DFT results

clean Cu(111), surface Cu atom (bonded to 9 Cu, and to W of the adsorbate; level with the adsorbate-free surface's top heavy atom) beside reacted W(CO)6 (split into C5O5W (on Cu) and CO (on Cu)), θ = 1.14 nm⁻² | r2SCAN+rVV10 (remark: other products may be lower) | shortest Cu–Cu bond length 2.50 angstrom | upper end of the Cu–Cu bond-length range 2.55 angstrom | copper–tungsten bond distance to the adsorbate 2.74 angstrom